Calculated properties

rhombohedral InGa2AlO6 (R3), +2% [0001] uniaxial strain, lateral dimensions fixed by GGA-PBE => mean distance to the nearest neighbour 1.957 Å, shortest distance from O to its first shell of neighbours 1.898 Å, longest distance from O to its first shell of neighbours 2.173 Å
rhombohedral Pb2ZrSnO6 (R3m), -0.8% biaxial strain parallel to (0001) by MACE-MPA-0 (machine-learned potential) => volume 14.7 Å³ per atom
orthorhombic Sr2CaTi3O9 (Cmmm), uniaxial [010] strain of +2% by LDA => longest distance from Ca to its first shell of neighbours 2.739 Å, mean transverse strain -0.495 %
hexagonal CoPd (P-6m2), lattice fixed to that of CoFe by r2SCAN+rVV10 => density of states within about 0.2 eV of the Fermi level 0.627 states/eV per atom, mean Fermi velocity 4.944 10⁵ m/s, spin polarisation near the Fermi level -68.36 %, largest spin moment on one atom 1.812 μB [experiment: unstrained CoPd (phase not stated): ordered moment 1.97 μB (for Co, neutron diffraction)]